When In4GaB3Sb8 (P3m1) is calculated with r2SCAN, the energy of mixing from InBSb2 and InGaSb2 in the P3m1 structure is 0.864 meV/atom.